Simulation summary

According to PBEsol+U, NaAlS₂ (R3̄m, #166) (in the unit cell of AgAlS₂) has a calculated band gap of 1.72 eV.
According to r2SCAN+rVV10, CuBiO₂ (Immm, #71) has a volume of 16.2 Å³/atom.
According to vdW-DF-cx, KTlInF7 (Immm) (Imm2 order with 100% unlike pairs) (remark: doubtful: it includes the strain energy of another functional's geometry) has an energy relative to the Amm2 order of -2.462 meV/atom.
According to PBEsol, Hf₈NiCo₃ (P4/mmm, #123) has a volume of 17.0 Å³/atom.